Computed values

Crystal & Symmetry & Case & Functional & Remark & Result \\
\hline
gas-phase dissociative ionization e⁻ + C6H5Cl → C6H4Cl⁺ (SMILES Clc1[c]cccc1) + H + 2 e⁻ & - & parent molecule: chlorobenzene & r2SCAN-D4//ωB97X-D3(BJ) & - & thermochemical threshold energy at 0 K 13.33 eV \\
Mo(110), with half a layer of O in threefold hollows (2×1) & - & Si atom (in H6NSi3; bonded to 2 H and N, and to O of the surface; one of 2 alike) of reacted trisilylamine (split into H6NSi3 (on Mo and O) and 3 × H (on Mo)), coverage 0.89 per nm² & r2SCAN ΔSCF on r2SCAN+rVV10 geometries & not checked against measurements; other products may be lower & core-level Si 2p3/2 binding-energy shift (relative to Si bonded to 3 H and N in gaseous SiH3(NSi2H6), after adding the adsorbate-free surface's work function) -0.43 eV; initial-state part of the Si 2p3/2 shift (relative to Si bonded to 3 H and N in gaseous SiH3(NSi2H6), after adding the adsorbate-free surface's work function) 1.54 eV; final-state (screening) part of the Si 2p3/2 shift (relative to Si bonded to 3 H and N in gaseous SiH3(NSi2H6), after adding the adsorbate-free surface's work function) -1.97 eV \\
freestanding (100)-oriented Hf$_{0.5}$Zr$_{0.5}$O$_{2}$ thin film 6 cation layers thick, cut from the ferroelectric orthorhombic Pca2_1 phase & - & bare faces, alternately stacked Hf and Zr planes, polar direction parallel to c & one-shot HSE06 on r2SCAN+rVV10 orbitals and geometries & not checked against measurements & surface energy (mean of both faces) 1.5 J/m2; energy relative to the bulk monoclinic (P21/c) phase 451.2 meV per cation; energy of the crystal that it was cut from relative to the bulk monoclinic (P21/c) phase 66.1 meV per cation \\
Zr(NEtMe)4 adsorbed on bare NiSi(010), in the setting Pnma, whose b is the shortest axis & - & coverage 0.44 per nm², intact & rev-vdW-DF2 & not checked against measurements; partly dissociated, with a bond stretched by over 18%; the thin slab distorts; the surface is metastable, as it has a lower form & adsorption energy (negative if bound) -3.06 eV \\
amorphous In-Ga-Zn-O (In:Ga:Zn = 1:2:1) & - & H atom (of a hydroxyl; nearest O at 0.966 and 2.67 Å; its O has Zn at 2.03 Å (which has 4 O), Zn at 2.05 Å (4 O), Zn at 2.17 Å (3 O)) at an O vacancy holding two H (charge +2; as one H on metal and a hydroxyl; the missing O was bonded to 1 In, 2 Ga and 1 Zn; nearest metals Zn at 1.8 Å, In at 2.0 Å, Ga at 2.4 Å, Ga at 2.8 Å and Ga at 3.2 Å) & HSE06 on r2SCAN geometries & such values missed their lab check, which had only other elements; a learned potential made the glass; includes a lasting rearrangement of the glass & quadrupole coupling C_Q of ²H 0.307 MHz; field-gradient asymmetry η 0.04 \\
dried a-SiO$_{2}$ slab with a free OH coverage of 1.4 nm⁻² and strained Si exposed at the surface & - & C atom (bonded to 3 H and N; one of 2 alike) of intact adsorbed HNMe2, coverage 0.69 × 10¹⁴ cm⁻² & HSE06 ΔSCF on r2SCAN+rVV10 geometries & its lab check passed, but had no case like this; one small patch, and a learned potential made the glass; the surface is metastable, as it has a lower form & core-level C 1s binding energy (from the vacuum level of the adsorbate-free surface, calibrated to one measured line) 292.59 eV \\
sublimation 1/2 In2(CH2SiMe3)4(OiPr)2(s) → InC11H29OSi2(g) (CH2SiMe3 has SMILES C[Si](C)(C)[CH2-]) & - & molecular crystal, SG P-1, 2 f.u./primitive cell & r2SCAN+rVV10//rev-vdW-DF2 & the same calculation in rev-vdW-DF2 missed its lab check on differences between like compounds & static sublimation energy (no vibrations) 188.6 kJ/mol; sublimation enthalpy at 298 K (estimated as the static energy minus 2RT) 183.7 kJ/mol \\
gas-phase reaction InMe2(OiPr) + NH3 → InMe2(NH2) + iPrOH & - & - & ωB97M(2)//PBE0-D3(BJ) & not checked against measurements & reaction enthalpy at 298 K 28.0 kJ/mol \\
zincite (zinc monoxide) & - & $\mathrm{La_{Zn}}$ defect & r2SCAN with HSE06 band edges & a further charge may be stable; this method missed its lab check & highest stable charge 1 e; lowest stable charge 0.00 e \\
InGaZnO$_{4}$ in a low-density amorphous state at 4.75 g/cm³ & - & O atom (bonded to 1 In, 1 Ga and 1 Zn; 3.53 Å from the defect) at an O vacancy holding one H (charge +1; as H on metal; the missing O was bonded to 1 In, 1 Ga and 1 Zn; nearest metals In at 2.0 Å, Zn at 2.0 Å, Ga at 3.4 Å, In at 3.6 Å and Zn at 4.1 Å) & HSE06 on r2SCAN geometries & such values missed their lab check; a learned potential made the glass & quadrupole coupling C_Q of ¹⁷O 5.49 MHz \\
gas-phase electron–MoFCl collision process yielding the MoCl⁺ fragment ion, a neutral F atom and 2 free electrons & - & - & ωB97M-V//ωB97X-D3(BJ) & not checked against measurements & thermochemical threshold energy at 0 K 13.10 eV \\
Ru & P63/mmc & free-standing 1.88 nm thick (10-10) film, 16 atomic layers, both faces Ru-terminated and cut 0.78 Å above the next layer & r2SCAN meta-GGA & this method missed its lab check on elements' work functions; magnetic here, unlike the bulk, perhaps spuriously & work function 4.77 eV \\
gaseous SnOF⁺ & - & singlet, cation of: fluorooxotin & ωB97X-D3(BJ) & a ground state's spin is unsure & Hirshfeld charge on the Sn atom 1.36 e; Hirshfeld charge on the O atom -0.23 e; Hirshfeld charge on the F atom -0.13 e \\
perovskite (SrHfO$_{3}$)_8 containing 1 Hf-site Sc and 1 O-site F & - & lowest-energy configuration found, zero stress, space group P1, pseudocubic axes a ≤ b ≤ c, single-domain response at 0 K and constant strain & r2SCAN+rVV10 with PBEsol's Born charges and ε∞ & this method missed its lab check & mean static permittivity 25.6; static permittivity along a 25.2; static permittivity along b 26.4; static permittivity along c 25.2 \\
α-gallia & #167 & $\mathrm{H_{O}}$ defect, chemical potentials referenced to the elemental phases & rev-vdW-DF2 with HSE06 band edges & not checked against measurements & formation energy with Fermi level in mid gap 3.05 eV; most stable charge with Fermi level in mid gap 1 e \\
α-moly disilicide & - & geometry optimized at the r²SCAN level & HSE06 hybrid DFT & - & product ρλ of resistivity and mean free path (constant mean free path, along a) 76.1 ×10⁻¹⁶ Ω m²; product ρλ of resistivity and mean free path (constant mean free path, along c) 66.9 ×10⁻¹⁶ Ω m²; product ρλ of resistivity and mean free path (constant mean free path, from the conductivity's mean over directions) 72.7 ×10⁻¹⁶ Ω m² \\
amorphous HfO$_{2}$ surface with an OH density of 6.7 nm⁻² & - & reaction O-H* + HfCl4 → O-HfCl3* + HCl at a full inhibitor layer of pyrrole (bound by pyrrole + OH* → C4H4N* + H2O; 3.3 per nm²), less one molecule per cell,, surface cell area 1.19 nm² & r2SCAN+rVV10 & one patch of a glass that a learned potential made & Bader charge of the reacting O atom at the transition state -1.27 e; Bader charge of the reacting H atom at the transition state 0.42 e; Bader charge of the reacting Hf atom at the transition state 2.52 e; Bader charge of the reacting Cl atom at the transition state -0.45 e \\
tetragonal BaNb$_{4}$O$_{6}$ & #123 & geometry optimized at the r²SCAN level & LAK & - & mean Fermi velocity 5.22 ×10⁵ m/s \\
electron-attachment-induced cleavage of vapor-phase MoO$_{2}$(NH$_{2}$)$_{2}$ into neutral MoO(NH$_{2}$)$_{2}$ and the atomic oxygen anion & - & - & PBE0-D3(BJ)//ωB97X-D3(BJ) & not checked against measurements; a ground state's spin is unsure & thermochemical threshold energy at 0 K 5.31 eV \\
a-Al$_{2}$O$_{3}$ on a-InGa$_{3}$Zn$_{2}$O$_{8}$ & - & O atom (bonded to 2 Al at 1.78 to 1.94 Å, 1 Zn at 1.99 Å and 1 Ga at 2.29 Å; 0.5 Å into the amorphous Al2O3 from the interface) in a stack & HSE06 ΔSCF & atoms' shifts narrowly missed their lab check; one small model of the interface; includes this model's interface dipole & core-level O 1s binding-energy shift (relative to the mean line inside the amorphous InGa3Zn2O8) 0.25 eV \\
gas-phase reaction AlMeCl2 + H2O → AlCl2(OH) + CH4 & - & - & PBE0-D3(BJ) & - & magnitude of the transition state's imaginary frequency 1302 cm-1; O-H distance in the transition state (breaking bond) 1.213 Å; Al-C distance in the transition state (breaking bond) 2.087 Å; C-H distance in the transition state (forming bond) 1.463 Å; Al-O distance in the transition state (forming bond) 1.829 Å \\
Hf–N bond cleavage in Hf(OH)$_{3}$-NH$_{2}$ (a cluster model of an oxidized hafnium nitride surface) by OH⁻ in aqueous solution & - & 3 extra explicit H2O, [etchant] = 1 M, hydrolysis pathway & ωB97M-V/SMD//B3LYP-D4 & this method missed its lab check; includes the metal's uptake of water; the metal may hold too few waters & Gibbs energy of the reactant complex relative to the separated reactants (25 °C) -159.9 kJ/mol; Gibbs energy of the transition state relative to the separated reactants (Hf-N breaks, 25 °C) -112.9 kJ/mol; Gibbs energy of the product complex relative to the separated reactants (25 °C) -145.4 kJ/mol \\
the gas-phase reaction InH2(OiPr) → InH(OiPr) + H & - & - & CCSD(T)//PBE0-D3(BJ) & not checked against measurements & bond dissociation enthalpy at 298 K 292.1 kJ/mol \\
clean CoSi$_{2}$(111) with the surface stacking sequence Si/Co/Si & - & surface Co atom (bonded to H and 7 Si; 0.5 Å below the adsorbate-free surface's top heavy atom) beside reacted HI (split into I (on Co and Si) and H (on Co)), coverage 0.91 × 10¹⁴ cm⁻² & r2SCAN on r2SCAN+rVV10 geometries & other products may be lower & Bader charge of Co (ground state) -0.90 e; Bader charge of Co (with the core hole, counting its charge) -0.66 e \\
isolated Ar⁰–Fe⁰ atom pair & - & lowest-energy electronic solution found, vs. two non-interacting atoms & scalar-relativistic PBE0 & not checked against measurements & interaction energy (0.2 Å apart) 8916.8 eV; interaction energy (0.25 Å apart) 5580.0 eV; interaction energy (0.3 Å apart) 3646.0 eV; interaction energy (0.35 Å apart) 2451.2 eV; interaction energy (0.4 Å apart) 1700.5 eV; interaction energy (0.45 Å apart) 1222.1 eV \\
anatase TiO2 with 2 N for O and 1 O vacancy in 16 formula units & - & lowest arrangement found, stress-free, space group Pm, the ideal anatase cell's axes a ≤ b & r2SCAN+rVV10 & this method missed its lab check & soft-mode frequency along a 258 cm-1; soft-mode frequency along b 251 cm-1; soft-mode frequency along c 330 cm-1; soft-mode share of the ionic permittivity along a 0.17; soft-mode share of the ionic permittivity along b 0.50; soft-mode share of the ionic permittivity along c 0.43 \\
rock-salt ZnO doped with 50 at.% Ca (cation basis) & - & zero pressure, one Zn$_{24}$Ca$_{24}$O$_{48}$ SQS & r2SCAN meta-GGA & not checked against measurements & lattice constant a 4.563 Å \\
gas-phase dissociative ionization e⁻ + SbH(NHMe)2 → Sb(NHMe)2 + H⁺ + 2 e⁻ & - & - & CCSD(T)//ωB97X-D3(BJ) & not checked against measurements & thermochemical threshold energy at 0 K 16.36 eV \\
gas-phase reaction GeBr2 → GeBr + Br & - & - & a collision-limit estimate on r2SCAN-D4//PBE0-D3(BJ) & not checked against measurements & log10 of an upper bound on the high-pressure rate constant in s⁻¹ (200 °C) -21.7; log10 of an upper bound on the high-pressure rate constant in s⁻¹ (300 °C) -15.2; log10 of an upper bound on the high-pressure rate constant in s⁻¹ (400 °C) -10.6 \\
bare W(110) surface & - & reaction MoO2Cl2 → MoO2Cl2* (between the inhibitors) at a full inhibitor layer of pyridine (bound by pyridine → C5H4N* + ½ H2; 4.7 per nm²), less one molecule per cell,, surface cell area 1.48 nm² & optB88-vdW//r2SCAN+rVV10 & not checked against measurements; the inhibitors move aside, over an unknown barrier & reaction energy (from the separated reactants to the adsorbed products) -3.33 eV \\
orthorhombic yttrium monosilicide (YSi) & #63 & off-stoichiometric, +0.2 at.% Y & PBEsol + transition-state theory with r2SCAN vibrations & the same calculation in r2SCAN missed its lab check on diffusion in compounds; a lower path may exist & Arrhenius activation energy at 300 °C of the net-transport (not tracer) diffusivity of Si (along a) 3.64 eV; log10 of the net-transport (not tracer) diffusivity of Si in cm²/s at 100 °C (along a) -51.1; log10 of the net-transport (not tracer) diffusivity of Si in cm²/s at 300 °C (along a) -34.0; log10 of the net-transport (not tracer) diffusivity of Si in cm²/s at 400 °C (along a) -29.2 \\
zinc-blende Ge$_{0.5}$Si$_{0.5}$ & - & $\mathrm{Mg_{Ge}}$ defect & HSE06 hybrid DFT & - & highest stable charge 0.00 e; lowest stable charge -2 e \\